formula; space group; system; method; result
yttrium monochloride; -; ultrathin sheet; LDA; work function 4.95 eV
(010) SiGe surface; Imm2, no. 44; H-capped slab of thickness 12.9 Å; PBEsol; electron affinity 3.95 eV